Computed values

Within r²SCAN+rVV10, a film of rhombohedral CuAlO2(01-12) on rhombohedral AgScO2(01-12) is found to have an interface separation energy of 1.06 J m⁻², a shortest interatomic distance across the interface of 1.86 angstrom and a dipole potential step across the interface of 0.777 eV.
Within r²SCAN+rVV10, a film of tetragonal KAlF4(102) on monoclinic BiO2(100) is found to have an interface separation energy of 0.398 J m⁻², a shortest interatomic distance across the interface of 2.64 angstrom and a dipole potential step across the interface of 0.124 eV.
cubic KMgF3(110)/rhombohedral CuAlO2(01-12) was studied in r²SCAN+rVV10 with HSE06 band edges, where its VBO (KMgF3 − CuAlO2) equals -5.54 eV and its CBO (KMgF3 − CuAlO2) equals 0.763 eV.
Within r²SCAN+rVV10, a film of cubic TmMg(110) on hexagonal AlN(11-20) (remark: this method failed a lab check: work of separation) is found to have an interface separation energy of 2.07 J m⁻².
Within r²SCAN+rVV10, a film of cubic KF(100) on cubic GaP(100), coincidence cell 2 is found to have an interface separation energy of 0.570 J m⁻², a shortest interatomic distance across the interface of 2.06 angstrom and a dipole potential step across the interface of -2.46 eV.
Within PBEsol, Ni3ZnAl6 intermetallic [P-3m1] is found to have a mean atomic volume of 14.0 Å³/atom.
orthorhombic LaCrO3(100)/cubic SrTiO3(110) was studied in r²SCAN+rVV10 with HSE06 band edges, where its VBO (LaCrO3 − SrTiO3) equals 0.686 eV and its CBO (LaCrO3 − SrTiO3) equals 1.76 eV.
Within r²SCAN+rVV10 with HSE06 band edges, monoclinic MgWO4(11-1)/monoclinic ZrO2(11-1), coincidence cell 2 is found to have a VBO (MgWO4 − ZrO2) of -0.868 eV and a CBO (MgWO4 − ZrO2) of -1.26 eV.